Calculated properties

When a vacancy of S in free-standing monolayer WS2 (2H) under 2% biaxial compression is calculated with dielectric-dependent range-separated hybrid r2SCAN, the stable charge state at midgap Fermi level is 0.00 e, the highest thermodynamically stable charge state is 0.00 e and the smallest stable q (signed) is -1 e.
We ran rev-vdW-DF2 on Se_W in freestanding 1L WSe₂ (2H phase, biaxial strain ε = −2%) and found that its stable charge state at midgap Fermi level is 0.00 e.
When interstitial vanadium inside the layer in free-standing monolayer 2H-MoS2 is calculated with dielectric-dependent range-separated hybrid r2SCAN, the stable charge state at midgap Fermi level is 0.00 e, the highest thermodynamically stable charge state is 1 e and the smallest stable q (signed) is -1 e.